{"formula": "V_Al near the interfaces of SiO2 on polar-terminated Al0.25Ga0.75N", "case": "IF 1, metal-face (0001) Al0.25Ga0.75N against SiO2, depth 3.1 Å in Al0.25Ga0.75N, NN: 4 N", "xc": "DFT-HSE06", "remark": "one site in one model; a broken-symmetry spin state; this method missed its lab check", "U_eff = E(q+1) + E(q−1) − 2E(q) at q = 0 [eV]": 0.50}
{"formula": "substitutional N on the O site in amorphous Ga-Zn-O (Ga:Zn = 1:2)", "case": "on O site, pre-defect bond distances to Ga/Zn/Zn = 1.77/1.90/1.96 Å", "xc": "DD-PBE0", "remark": "a learned potential made the glass; not checked against measurements, and a related check on crystals missed; a single hole may be bound too weakly; one site in one model", "effective U parameter (correlation energy) [eV]": 0.23}
{"formula": "an In vacancy near the interface of HfO2 on In-terminated InAs(001)", "case": "3.5 Å into the InAs from interface 2, the lower cation-terminated (001) face of InAs against HfO2, at a site bonded to 4 As", "xc": "DFT-HSE06", "remark": "one site in one model; not converged with the cell's size; this method missed its lab check", "U_eff = E(q+1) + E(q−1) − 2E(q) at q = -1 [eV]": 0.78}
{"formula": "interstitial gallium near the interface between amorphous Al2O3 and the underlying amorphous InGa3Zn2O8", "case": "6.8 Å into the amorphous InGa3Zn2O8 from interface 1, bonded to 4 O at charge +3, bonded to 1 In + 3 O at charge +1", "xc": "TASK", "remark": "one site in one model; includes a wider rearrangement of the stack; not converged with the cell's size; the same calculation in HSE06 missed its lab check", "U_eff = E(q+1) + E(q−1) − 2E(q) at q = +2 [eV]": -2.30}
{"formula": "near-interfacial V_O in an amorphous La2O3/SiO2 bilayer, both layers amorphous", "case": "within a-La2O3, 4.9 Å beyond interface 1, first shell of 4 La", "xc": "TASK", "remark": "one site in one model; includes a wider rearrangement of the stack; the carrier is trapped on other atoms nearby; not converged with the cell's size; the same calculation in HSE06 missed its lab check", "U_eff = E(q+1) + E(q−1) − 2E(q) at q = 0 [eV]": 0.52, "U_eff = E(q+1) + E(q−1) − 2E(q) at q = -1 [eV]": 0.18}
{"formula": "Ni on Si's site near the interface of pseudomorphic Si0.75Ge0.25 on Si(001)", "case": "Δz = 1.9 Å into Si from interface 1, site with coordination 4 (all Si)", "xc": "HISS", "remark": "one site in one model", "U_eff = E(q+1) + E(q−1) − 2E(q) at q = +1 [eV]": 0.25, "U_eff = E(q+1) + E(q−1) − 2E(q) at q = 0 [eV]": 0.57, "U_eff = E(q+1) + E(q−1) − 2E(q) at q = -1 [eV]": 0.41}
{"formula": "interstitial H near SiO2 on Si-strained Si0.5Ge0.5(001)", "case": "within amorphous SiO2, 0.6 Å off interface 1, attached to 1 Si in charge state q = +1, to 1 Si in charge state q = -1", "xc": "DFT-HSE06", "remark": "one site in one model; includes a wider rearrangement of the stack; its rebonding leaves an atom further out short of a bond; this method missed its lab check", "U_eff = E(q+1) + E(q−1) − 2E(q) at q = 0 [eV]": 0.24}
{"formula": "a Ga vacancy near the interface of Al2O3 on In0.5Ga0.5As(110)", "case": "5.0 Å into the In0.5Ga0.5As from interface 1, the upper (110) face of In0.5Ga0.5As against Al2O3, at a site bonded to 4 As", "xc": "DFT-r2SCAN", "remark": "one site in one model; the defect moves or rebonds away from this site; not converged with the cell's size; the same calculation in HSE06 missed its lab check", "U_eff = E(q+1) + E(q−1) − 2E(q) at q = 0 [eV]": -0.09, "U_eff = E(q+1) + E(q−1) − 2E(q) at q = -1 [eV]": -0.36}